- GaSiTe (space group R-3m): optB86b-vdW heat of formation -0.18 eV atom⁻¹
- La2NiOs3 (space group R-3m): DFT (r2SCAN) shear modulus of elasticity 34 GPa, Young's modulus 96 GPa